RPBE predicts that intermetallic LaIr$_4$In$_6$ (P$\bar{6}$m2, #187) (slab: large) (remark: +0.01 eV and −0.24 eV on other faces) has an energy of oxygen adsorption with the revised Perdew–Burke–Ernzerhof (RPBE) functional of -1.41 eV.